orthorhombic Hf3ZnN in Cmcm by r2SCAN, with independent particles → extinction coefficient k of the film at 365 nm 2.01, real part of the film's complex refractive index at 365 nm 2.39
orthorhombic MgGa2GeN4 in Pmn21, (110) surface plane by r2SCAN meta-GGA → ionisation energy 5.33 eV
211 MAX phase V2AlC by phonons alone in r2SCAN, at 300 K → electron MFP at room temperature from r²SCAN 7.0 nm
ikunolite (Bi4S3) in R-3m by r2SCAN+rVV10 (remark: without scattering by electrons; metallic, and in good metals electrons carry most of the heat; the lattice part leaves out scattering by electrons, so may be too high) → κ_lat along the a axis at room temperature from the phonon Boltzmann equation in r2SCAN 2.11 W/mK, r2SCAN lattice thermal conductivity κ_L in the b direction at room temperature from the phonon Boltzmann equation 2.11 W/mK, r2SCAN BTE lattice thermal conductivity along c at room temperature 0.53 W/mK, lattice contribution to the thermal conductivity at room temperature (directional average, single isotope per element, r2SCAN + BTE) 1.58 W/mK, highest directional κ_L at room temperature (r2SCAN+vdW) 2.1 W/mK